Relaxed structures from a DFT study of the etch step *Ge + *OH + HBr(g) → *Ge-Br + H2O(g) (HBr turning OH into H2O; once the site has reacted with 1 HBr) on bare rutile GeO2(110)

They can include metastable forms, forms that only their symmetry keeps from distorting, and reference structures, such as a clean host or a free molecule. Many lattices were held, and may come from another functional. Learned potentials proposed many of the starting structures, and made any amorphous part.

A slab (2 Br, 48 Ge, 2 H and 96 O atoms), relaxed in r2SCAN+rVV10 with the first 72 atoms held:
148
Lattice="10.6193 0 0 3.3333 10.0826 0 0 0 27.5" pbc="T T F"
O 6.471 0.84 6
O 8.796 2.521 6
O 11.121 4.201 6
O 2.828 5.881 6
O 5.153 7.562 6
O 7.478 9.242 6
Ge 5.308 0 7.066
Ge 7.633 1.681 7.066
Ge 9.959 3.361 7.066
Ge 12.284 5.041 7.066
Ge 3.99 6.722 7.066
Ge 6.316 8.402 7.066
O 8.778 0.096 7.162
O 4.163 1.584 7.163
O 11.103 1.776 7.162
O 6.489 3.264 7.163
O 2.809 3.457 7.162
O 8.814 4.944 7.163
O 5.135 5.137 7.162
O 11.139 6.625 7.163
O 7.46 6.818 7.162
O 2.846 8.305 7.163
O 9.786 8.498 7.162
O 5.171 9.986 7.163
Ge 10.618 0 7.459
Ge 2.324 1.68 7.459
Ge 4.649 3.361 7.459
Ge 6.975 5.041 7.459
Ge 9.3 6.722 7.459
Ge 11.626 8.402 7.459
O 6.47 0.84 8.44
O 8.796 2.52 8.44
O 11.121 4.2 8.44
O 2.827 5.881 8.44
O 5.153 7.561 8.44
O 7.478 9.242 8.44
O 10.617 0 9.256
O 2.323 1.68 9.256
O 4.649 3.361 9.256
O 6.974 5.041 9.256
O 9.299 6.722 9.256
O 11.625 8.402 9.256
Ge 6.47 0.84 10.282
Ge 8.795 2.52 10.282
Ge 11.121 4.2 10.282
Ge 2.827 5.881 10.282
Ge 5.152 7.561 10.282
Ge 7.478 9.242 10.282
O 8.347 0.692 10.391
O 4.593 0.988 10.39
O 10.672 2.372 10.391
O 6.918 2.668 10.39
O 2.378 4.053 10.391
O 9.244 4.349 10.39
O 4.704 5.733 10.391
O 11.569 6.029 10.39
O 7.029 7.413 10.391
O 3.275 7.71 10.39
O 9.355 9.094 10.391
O 5.601 9.39 10.39
Ge 1.161 0.84 10.512
Ge 3.486 2.52 10.512
Ge 5.811 4.201 10.512
Ge 8.137 5.881 10.512
Ge 10.462 7.562 10.512
Ge 12.788 9.242 10.512
O 10.617 -0.001 11.677
O 2.323 1.68 11.677
O 4.649 3.36 11.677
O 6.974 5.041 11.677
O 9.3 6.721 11.677
O 11.625 8.402 11.677
O 6.497 0.845 12.25
O 11.108 4.176 12.25
O 2.839 5.905 12.249
O 7.451 9.238 12.249
O 8.8 2.514 12.277
O 5.148 7.568 12.276
Ge 5.308 0 13.376
Ge 12.283 5.041 13.376
O 4.206 1.537 13.507
Ge 7.648 1.7 13.477
O 6.522 3.217 13.546
Ge 9.934 3.352 13.477
O 2.779 3.512 13.507
O 8.848 4.898 13.546
O 5.1 5.184 13.545
O 11.169 6.569 13.507
Ge 4.014 6.729 13.476
O 7.427 6.865 13.545
Ge 6.3 8.382 13.476
O 9.742 8.544 13.507
Ge 10.617 0 13.625
O 8.754 0.142 13.57
Ge 2.336 1.689 13.585
O 11.067 1.813 13.569
Ge 4.651 3.362 13.642
Ge 9.298 6.72 13.642
O 2.881 8.268 13.57
Ge 11.613 8.393 13.585
O 5.194 9.94 13.57
Ge 6.974 5.041 13.654
O 6.454 0.822 14.655
O 11.143 4.211 14.656
O 2.805 5.87 14.655
O 7.495 9.26 14.655
O 8.794 2.522 14.758
O 5.155 7.559 14.757
O 2.387 1.727 15.421
O 11.561 8.356 15.421
O 4.646 3.358 15.495
O 6.974 5.042 15.497
O 9.304 6.723 15.495
O 10.617 0 15.581
Ge 6.469 0.828 16.446
Ge 11.133 4.199 16.446
Ge 2.815 5.884 16.445
Ge 7.48 9.254 16.445
Ge 1.283 0.928 16.645
Ge 12.665 9.154 16.644
O 8.317 0.666 16.666
O 10.706 2.393 16.666
Ge 8.797 2.519 16.727
O 6.922 2.581 16.728
O 9.327 4.318 16.728
O 4.621 5.763 16.728
O 7.027 7.502 16.727
Ge 5.152 7.563 16.725
O 3.242 7.689 16.665
O 5.632 9.416 16.665
O 4.631 0.94 16.766
O 2.345 4.104 16.766
O 11.604 5.978 16.766
O 9.317 9.142 16.766
Ge 3.532 2.554 16.879
Ge 5.814 4.202 16.854
Ge 8.135 5.88 16.854
Ge 10.417 7.529 16.879
O 2.321 1.68 17.889
O 6.975 5.041 17.924
O 11.627 8.404 17.889
O 4.67 3.373 17.962
O 9.281 6.706 17.962
O 10.617 0 18.095
H 10.12 0.687 18.67
H 3.828 9.396 18.67
Br 8.929 2.336 19.164
Br 5.021 7.746 19.162

A slab (2 Br, 48 Ge, 2 H and 96 O atoms), relaxed in r2SCAN+rVV10 with the first 72 atoms held:
148
Lattice="10.6193 0 0 3.3333 10.0826 0 0 0 27.5" pbc="T T F"
O 6.471 0.84 6
O 8.796 2.521 6
O 11.121 4.201 6
O 2.828 5.881 6
O 5.153 7.562 6
O 7.478 9.242 6
Ge 5.308 0 7.066
Ge 7.633 1.681 7.066
Ge 9.959 3.361 7.066
Ge 12.284 5.041 7.066
Ge 3.99 6.722 7.066
Ge 6.316 8.402 7.066
O 8.778 0.096 7.162
O 4.163 1.584 7.163
O 11.103 1.776 7.162
O 6.489 3.264 7.163
O 2.809 3.457 7.162
O 8.814 4.944 7.163
O 5.135 5.137 7.162
O 11.139 6.625 7.163
O 7.46 6.818 7.162
O 2.846 8.305 7.163
O 9.786 8.498 7.162
O 5.171 9.986 7.163
Ge 10.618 0 7.459
Ge 2.324 1.68 7.459
Ge 4.649 3.361 7.459
Ge 6.975 5.041 7.459
Ge 9.3 6.722 7.459
Ge 11.626 8.402 7.459
O 6.47 0.84 8.44
O 8.796 2.52 8.44
O 11.121 4.2 8.44
O 2.827 5.881 8.44
O 5.153 7.561 8.44
O 7.478 9.242 8.44
O 10.617 0 9.256
O 2.323 1.68 9.256
O 4.649 3.361 9.256
O 6.974 5.041 9.256
O 9.299 6.722 9.256
O 11.625 8.402 9.256
Ge 6.47 0.84 10.282
Ge 8.795 2.52 10.282
Ge 11.121 4.2 10.282
Ge 2.827 5.881 10.282
Ge 5.152 7.561 10.282
Ge 7.478 9.242 10.282
O 8.347 0.692 10.391
O 4.593 0.988 10.39
O 10.672 2.372 10.391
O 6.918 2.668 10.39
O 2.378 4.053 10.391
O 9.244 4.349 10.39
O 4.704 5.733 10.391
O 11.569 6.029 10.39
O 7.029 7.413 10.391
O 3.275 7.71 10.39
O 9.355 9.094 10.391
O 5.601 9.39 10.39
Ge 1.161 0.84 10.512
Ge 3.486 2.52 10.512
Ge 5.811 4.201 10.512
Ge 8.137 5.881 10.512
Ge 10.462 7.562 10.512
Ge 12.788 9.242 10.512
O 10.617 -0.001 11.677
O 2.323 1.68 11.677
O 4.649 3.36 11.677
O 6.974 5.041 11.677
O 9.3 6.721 11.677
O 11.625 8.402 11.677
O 2.832 5.889 12.244
O 7.469 9.24 12.244
O 6.496 0.848 12.252
O 8.799 2.515 12.275
O 11.106 4.178 12.252
O 5.152 7.562 12.259
Ge 5.315 0.005 13.384
Ge 12.277 5.035 13.384
Ge 3.999 6.72 13.434
Ge 6.314 8.393 13.434
O 4.203 1.534 13.513
Ge 7.653 1.699 13.478
O 6.521 3.218 13.544
Ge 9.934 3.347 13.478
O 2.775 3.508 13.523
O 8.848 4.9 13.543
O 5.097 5.188 13.541
O 11.174 6.571 13.513
O 7.424 6.869 13.541
O 2.887 8.257 13.546
O 9.747 8.547 13.522
O 5.203 9.932 13.546
O 8.753 0.139 13.563
Ge 2.331 1.682 13.608
O 11.07 1.813 13.563
Ge 4.65 3.36 13.641
Ge 6.976 5.038 13.648
Ge 9.3 6.72 13.642
Ge 11.621 8.394 13.608
Ge 3.333 10.08 13.631
O 6.451 0.826 14.657
O 11.14 4.215 14.656
O 2.814 5.88 14.658
O 5.152 7.563 14.706
O 7.483 9.255 14.658
O 8.793 2.524 14.757
O 2.37 1.68 15.452
O 4.64 3.355 15.49
O 6.971 5.045 15.491
O 9.308 6.728 15.491
O 11.611 8.357 15.452
O 3.349 10.057 15.531
Ge 6.469 0.828 16.446
Ge 11.133 4.198 16.446
Ge 2.823 5.881 16.449
Ge 7.48 9.246 16.449
Ge 5.162 7.549 16.544
O 8.305 0.676 16.661
Ge 1.226 0.892 16.725
O 10.701 2.408 16.661
Ge 8.796 2.521 16.744
O 6.914 2.587 16.715
O 9.323 4.329 16.715
O 4.646 5.77 16.728
O 7.013 7.481 16.728
O 3.292 7.678 16.738
Ge 12.718 9.196 16.725
O 5.626 9.365 16.738
O 4.628 0.93 16.774
O 2.349 4.102 16.759
Ge 5.818 4.185 16.845
Ge 8.151 5.869 16.846
O 11.613 5.978 16.773
O 9.318 9.138 16.759
Ge 3.511 2.534 16.874
Ge 10.442 7.542 16.873
O 2.321 1.669 17.911
O 4.655 3.376 17.949
O 6.969 5.048 17.92
O 9.284 6.721 17.95
O 11.637 8.401 17.911
O 3.338 10.074 17.961
H 10.157 0.637 18.556
Br 8.892 2.388 19.159
H 4.312 8.721 19.261
Br 5.153 7.559 19.379

A slab (2 Br, 48 Ge, 2 H and 96 O atoms), relaxed in r2SCAN+rVV10 with the first 72 atoms held:
148
Lattice="10.6193 0 0 3.3333 10.0826 0 0 0 27.5" pbc="T T F"
O 6.471 0.84 6
O 8.796 2.521 6
O 11.121 4.201 6
O 2.828 5.881 6
O 5.153 7.562 6
O 7.478 9.242 6
Ge 5.308 0 7.066
Ge 7.633 1.681 7.066
Ge 9.959 3.361 7.066
Ge 12.284 5.041 7.066
Ge 3.99 6.722 7.066
Ge 6.316 8.402 7.066
O 8.778 0.096 7.162
O 4.163 1.584 7.163
O 11.103 1.776 7.162
O 6.489 3.264 7.163
O 2.809 3.457 7.162
O 8.814 4.944 7.163
O 5.135 5.137 7.162
O 11.139 6.625 7.163
O 7.46 6.818 7.162
O 2.846 8.305 7.163
O 9.786 8.498 7.162
O 5.171 9.986 7.163
Ge 10.618 0 7.459
Ge 2.324 1.68 7.459
Ge 4.649 3.361 7.459
Ge 6.975 5.041 7.459
Ge 9.3 6.722 7.459
Ge 11.626 8.402 7.459
O 6.47 0.84 8.44
O 8.796 2.52 8.44
O 11.121 4.2 8.44
O 2.827 5.881 8.44
O 5.153 7.561 8.44
O 7.478 9.242 8.44
O 10.617 0 9.256
O 2.323 1.68 9.256
O 4.649 3.361 9.256
O 6.974 5.041 9.256
O 9.299 6.722 9.256
O 11.625 8.402 9.256
Ge 6.47 0.84 10.282
Ge 8.795 2.52 10.282
Ge 11.121 4.2 10.282
Ge 2.827 5.881 10.282
Ge 5.152 7.561 10.282
Ge 7.478 9.242 10.282
O 8.347 0.692 10.391
O 4.593 0.988 10.39
O 10.672 2.372 10.391
O 6.918 2.668 10.39
O 2.378 4.053 10.391
O 9.244 4.349 10.39
O 4.704 5.733 10.391
O 11.569 6.029 10.39
O 7.029 7.413 10.391
O 3.275 7.71 10.39
O 9.355 9.094 10.391
O 5.601 9.39 10.39
Ge 1.161 0.84 10.512
Ge 3.486 2.52 10.512
Ge 5.811 4.201 10.512
Ge 8.137 5.881 10.512
Ge 10.462 7.562 10.512
Ge 12.788 9.242 10.512
O 10.617 -0.001 11.677
O 2.323 1.68 11.677
O 4.649 3.36 11.677
O 6.974 5.041 11.677
O 9.3 6.721 11.677
O 11.625 8.402 11.677
O 2.832 5.889 12.244
O 7.469 9.24 12.244
O 6.496 0.848 12.252
O 8.799 2.515 12.275
O 11.106 4.178 12.252
O 5.152 7.562 12.259
Ge 5.315 0.005 13.385
Ge 12.277 5.035 13.385
Ge 3.998 6.72 13.434
Ge 6.314 8.394 13.434
O 4.203 1.534 13.513
Ge 7.653 1.698 13.478
O 6.52 3.218 13.544
Ge 9.934 3.347 13.478
O 2.775 3.509 13.523
O 8.847 4.9 13.543
O 5.097 5.188 13.541
O 11.174 6.572 13.513
O 7.424 6.87 13.541
O 2.886 8.257 13.545
O 9.747 8.547 13.522
O 5.203 9.932 13.545
O 8.753 0.139 13.563
Ge 2.331 1.682 13.608
O 11.07 1.813 13.563
Ge 4.65 3.36 13.642
Ge 6.976 5.039 13.649
Ge 9.3 6.721 13.642
Ge 11.62 8.395 13.609
Ge 3.333 10.079 13.632
O 6.451 0.826 14.657
O 11.14 4.215 14.656
O 2.813 5.882 14.659
O 5.151 7.565 14.706
O 7.482 9.256 14.659
O 8.793 2.524 14.757
O 2.37 1.679 15.454
O 4.64 3.355 15.491
O 6.971 5.045 15.493
O 9.308 6.729 15.491
O 11.612 8.357 15.455
O 3.35 10.055 15.532
Ge 6.469 0.829 16.446
Ge 11.133 4.199 16.446
Ge 7.479 9.247 16.45
Ge 2.823 5.882 16.45
Ge 5.162 7.55 16.543
O 8.304 0.677 16.661
Ge 1.225 0.892 16.729
O 10.7 2.409 16.659
Ge 8.795 2.521 16.743
O 6.913 2.588 16.713
O 9.322 4.33 16.713
O 4.646 5.77 16.727
O 7.013 7.481 16.727
O 3.293 7.678 16.747
Ge 12.719 9.197 16.729
O 5.626 9.364 16.746
O 4.628 0.931 16.773
O 2.349 4.102 16.757
Ge 5.818 4.185 16.847
Ge 8.15 5.871 16.848
O 11.613 5.979 16.773
O 9.318 9.138 16.758
Ge 3.511 2.535 16.875
Ge 10.442 7.543 16.875
O 2.32 1.67 17.913
O 6.968 5.05 17.923
O 11.636 8.402 17.914
O 4.653 3.378 17.951
O 9.282 6.723 17.951
O 3.336 10.077 17.961
H 10.158 0.638 18.558
Br 8.89 2.393 19.157
H 4.345 8.681 19.339
Br 5.186 7.518 19.39

A slab (2 Br, 48 Ge and 95 O atoms), relaxed in r2SCAN+rVV10 with the first 72 atoms held:
145
Lattice="10.6193 0 0 3.3333 10.0826 0 0 0 27.5" pbc="T T F"
O 6.471 0.84 6
O 8.796 2.521 6
O 11.122 4.201 6
O 2.828 5.882 6
O 5.153 7.562 6
O 7.478 9.242 6
Ge 5.308 0 7.066
Ge 7.634 1.68 7.066
Ge 9.959 3.361 7.066
Ge 12.284 5.041 7.066
Ge 3.99 6.722 7.066
Ge 6.316 8.402 7.066
O 8.778 0.096 7.162
O 4.163 1.584 7.163
O 11.103 1.776 7.162
O 6.489 3.264 7.163
O 2.81 3.457 7.162
O 8.814 4.944 7.163
O 5.135 5.137 7.162
O 11.14 6.625 7.163
O 7.46 6.818 7.162
O 2.846 8.305 7.163
O 9.786 8.498 7.162
O 5.171 9.986 7.163
Ge 10.618 0 7.459
Ge 2.324 1.68 7.459
Ge 4.649 3.361 7.459
Ge 6.975 5.041 7.459
Ge 9.3 6.722 7.459
Ge 11.626 8.402 7.459
O 6.47 0.84 8.44
O 8.796 2.52 8.44
O 11.121 4.2 8.44
O 2.827 5.881 8.44
O 5.153 7.561 8.44
O 7.478 9.242 8.44
O 10.617 0 9.256
O 2.323 1.68 9.256
O 4.649 3.361 9.256
O 6.974 5.041 9.256
O 9.299 6.722 9.256
O 11.625 8.402 9.256
Ge 6.47 0.84 10.282
Ge 8.795 2.52 10.282
Ge 11.121 4.2 10.282
Ge 2.827 5.881 10.282
Ge 5.152 7.561 10.282
Ge 7.478 9.242 10.282
O 8.347 0.692 10.391
O 4.593 0.988 10.39
O 10.672 2.372 10.391
O 6.918 2.668 10.39
O 2.378 4.052 10.391
O 9.244 4.349 10.39
O 4.704 5.733 10.391
O 11.569 6.029 10.39
O 7.029 7.413 10.391
O 3.276 7.71 10.39
O 9.355 9.094 10.391
O 5.601 9.39 10.39
Ge 1.16 0.84 10.512
Ge 3.486 2.52 10.512
Ge 5.811 4.201 10.512
Ge 8.137 5.881 10.512
Ge 10.462 7.562 10.512
Ge 12.788 9.242 10.512
O 10.617 -0.001 11.677
O 2.323 1.68 11.677
O 4.649 3.36 11.677
O 6.974 5.041 11.677
O 9.3 6.721 11.677
O 11.625 8.402 11.677
O 2.816 5.896 12.24
O 5.144 7.573 12.246
O 7.467 9.257 12.24
O 6.497 0.855 12.256
O 8.796 2.52 12.271
O 11.098 4.178 12.257
Ge 5.32 0.012 13.39
Ge 12.269 5.032 13.39
Ge 3.989 6.718 13.411
Ge 6.319 8.401 13.411
O 4.201 1.537 13.53
Ge 7.659 1.71 13.491
Ge 9.922 3.345 13.491
O 2.773 3.511 13.51
O 5.091 5.195 13.519
O 11.171 6.574 13.53
O 7.419 6.877 13.519
O 9.746 8.55 13.51
O 8.758 0.14 13.57
Ge 2.326 1.687 13.61
O 11.067 1.808 13.57
O 6.515 3.225 13.553
Ge 4.646 3.367 13.637
O 8.843 4.907 13.552
Ge 6.972 5.045 13.645
Ge 9.294 6.726 13.636
O 2.889 8.264 13.572
Ge 11.617 8.401 13.61
O 5.196 9.931 13.572
Ge 10.613 0.005 13.654
O 6.463 0.816 14.659
O 11.147 4.2 14.659
O 2.824 5.877 14.655
O 5.156 7.557 14.665
O 7.483 9.244 14.656
O 8.799 2.515 14.758
O 2.353 1.711 15.454
O 4.622 3.4 15.485
O 6.941 5.088 15.485
O 9.27 6.76 15.484
O 11.587 8.384 15.454
O 10.611 0.008 15.626
Ge 6.463 0.843 16.449
Ge 11.122 4.209 16.449
Ge 2.817 5.888 16.451
Ge 5.146 7.571 16.455
Ge 7.475 9.254 16.451
O 8.285 0.695 16.739
O 4.626 0.95 16.738
O 10.689 2.432 16.739
O 6.896 2.609 16.657
O 9.308 4.352 16.657
O 11.596 5.986 16.738
O 3.285 7.684 16.717
O 5.623 9.374 16.717
Ge 1.254 0.943 16.757
O 2.348 4.123 16.768
O 4.648 5.814 16.786
O 6.97 7.492 16.787
O 9.299 9.146 16.768
Ge 12.661 9.186 16.758
Ge 3.536 2.57 16.862
Ge 8.771 2.554 16.858
Ge 5.823 4.205 16.851
Ge 8.13 5.871 16.851
Ge 10.4 7.53 16.862
O 2.382 1.707 17.912
O 4.668 3.397 17.948
O 6.97 5.047 17.919
O 9.259 6.715 17.948
O 11.581 8.354 17.912
Br 3.401 9.986 18.678
Br 8.692 2.666 19.196

A slab (2 Br, 48 Ge and 95 O atoms), relaxed in r2SCAN+rVV10 with the first 72 atoms held:
145
Lattice="10.6193 0 0 3.3333 10.0826 0 0 0 27.5" pbc="T T F"
O 6.471 0.84 6
O 8.796 2.521 6
O 11.121 4.201 6
O 2.828 5.881 6
O 5.153 7.562 6
O 7.478 9.242 6
Ge 5.308 0 7.066
Ge 7.633 1.681 7.066
Ge 9.959 3.361 7.066
Ge 12.284 5.041 7.066
Ge 3.99 6.722 7.066
Ge 6.316 8.402 7.066
O 8.778 0.096 7.162
O 4.163 1.584 7.163
O 11.103 1.776 7.162
O 6.489 3.264 7.163
O 2.809 3.457 7.162
O 8.814 4.944 7.163
O 5.135 5.137 7.162
O 11.139 6.625 7.163
O 7.46 6.818 7.162
O 2.846 8.305 7.163
O 9.786 8.498 7.162
O 5.171 9.986 7.163
Ge 10.618 0 7.459
Ge 2.324 1.68 7.459
Ge 4.649 3.361 7.459
Ge 6.975 5.041 7.459
Ge 9.3 6.722 7.459
Ge 11.626 8.402 7.459
O 6.47 0.84 8.44
O 8.796 2.52 8.44
O 11.121 4.2 8.44
O 2.827 5.881 8.44
O 5.153 7.561 8.44
O 7.478 9.242 8.44
O 10.617 0 9.256
O 2.323 1.68 9.256
O 4.649 3.361 9.256
O 6.974 5.041 9.256
O 9.299 6.722 9.256
O 11.625 8.402 9.256
Ge 6.47 0.84 10.282
Ge 8.795 2.52 10.282
Ge 11.121 4.2 10.282
Ge 2.827 5.881 10.282
Ge 5.152 7.561 10.282
Ge 7.478 9.242 10.282
O 8.347 0.692 10.391
O 4.593 0.988 10.39
O 10.672 2.372 10.391
O 6.918 2.668 10.39
O 2.378 4.053 10.391
O 9.244 4.349 10.39
O 4.704 5.733 10.391
O 11.569 6.029 10.39
O 7.029 7.413 10.391
O 3.275 7.71 10.39
O 9.355 9.094 10.391
O 5.601 9.39 10.39
Ge 1.161 0.84 10.512
Ge 3.486 2.52 10.512
Ge 5.811 4.201 10.512
Ge 8.137 5.881 10.512
Ge 10.462 7.562 10.512
Ge 12.788 9.242 10.512
O 10.617 -0.001 11.677
O 2.323 1.68 11.677
O 4.649 3.36 11.677
O 6.974 5.041 11.677
O 9.3 6.721 11.677
O 11.625 8.402 11.677
O 6.507 0.842 12.253
O 8.805 2.508 12.277
O 11.108 4.166 12.253
O 2.839 5.917 12.253
O 5.142 7.576 12.277
O 7.44 9.242 12.253
Ge 5.307 0.001 13.376
Ge 12.284 5.041 13.376
O 4.208 1.54 13.499
Ge 7.65 1.711 13.495
O 6.52 3.22 13.545
Ge 9.924 3.354 13.495
O 2.781 3.515 13.496
O 8.846 4.901 13.544
O 5.102 5.183 13.543
O 11.167 6.568 13.499
Ge 4.024 6.729 13.494
O 7.428 6.864 13.543
Ge 6.298 8.373 13.495
O 9.739 8.543 13.496
Ge 10.617 0 13.576
O 8.765 0.14 13.595
Ge 2.341 1.694 13.573
O 11.065 1.802 13.595
Ge 4.653 3.364 13.647
Ge 9.295 6.719 13.647
O 2.882 8.281 13.597
Ge 11.606 8.389 13.574
O 5.182 9.943 13.597
Ge 6.974 5.042 13.661
O 6.452 0.819 14.657
O 11.147 4.212 14.656
O 2.802 5.87 14.656
O 7.497 9.263 14.656
O 8.796 2.52 14.764
O 5.152 7.562 14.763
O 2.418 1.753 15.4
O 11.526 8.335 15.401
O 4.648 3.364 15.5
O 6.973 5.043 15.499
O 9.297 6.723 15.5
O 10.616 0.002 15.768
Ge 6.466 0.835 16.453
Ge 11.128 4.205 16.452
Ge 2.82 5.882 16.451
Ge 7.481 9.251 16.452
Ge 1.343 0.975 16.599
Ge 12.603 9.111 16.599
O 8.304 0.646 16.66
O 10.73 2.4 16.659
O 6.925 2.582 16.724
O 9.325 4.316 16.724
O 4.622 5.77 16.727
O 7.021 7.504 16.727
O 3.216 7.686 16.653
O 5.643 9.44 16.654
O 4.633 0.946 16.766
Ge 8.809 2.503 16.819
O 2.349 4.107 16.768
O 11.598 5.979 16.765
Ge 5.138 7.584 16.817
O 9.313 9.14 16.77
Ge 3.554 2.573 16.896
Ge 5.821 4.21 16.861
Ge 8.126 5.876 16.861
Ge 10.393 7.513 16.897
O 2.328 1.685 17.892
O 6.974 5.043 17.933
O 11.621 8.399 17.893
O 4.681 3.386 17.978
O 9.266 6.699 17.978
Br 8.962 2.292 19.15
Br 4.976 7.808 19.147
